| Formula | Space group | System | Method | Remark | Surface energy per unit area [J m-2] |
|---|---|---|---|---|---|
| LaRuSn | C2/m | (001) surface, 14.9 Å film | PBEsol | - | 0.9 |
| Ni$_3$Cu$_2$Ga (100) | Cmmm | 5.5 Å film | HSEsol+SOC | doubtful: it includes the strain energy of another functional's geometry | 2.0 |
| Cd$_2$P$_3$I (010) | C2/c | 13.9 Å film | HSEsol | doubtful: it includes the strain energy of another functional's geometry | 0.8 |
| ZrTaAlC (10$\bar{1}$0) | P6$_3$mc | 5.5 Å film | PBEsol | - | 2.6 |